First-principles data

[PET-OMAD-S (machine-learned potential)] NbAl (P6̄m2, No. 187) (remark: without LO-TO splitting): top optical phonon = 348 cm⁻¹
[PBEsol] AuGaS2 (P42/m): lowest optical phonon at the zone centre (negative if imaginary) = 49.18 cm⁻¹, mean electronic relative permittivity = 4.737, long-wavelength refractive index (mean over directions) = 2.176, birefringence (extraordinary less ordinary index) = 0.122
[PBEsol] K₂PbSnP₂ (P3m1, No. 156) (remark: without LO-TO splitting): top optical phonon = 296 cm⁻¹
[PBEsol] CuGa₃P₂Te₂ (P4̄m2, No. 115): elastic constant C33 = 103.0 GPa, elastic constant C44 = 44.31 GPa, Poisson's ratio (Hill average) = 0.280, longitudinal speed of sound in a polycrystal = 4.706 km/s, transverse speed of sound in a polycrystal = 2.603 km/s, elastic Debye temperature = 302.5 K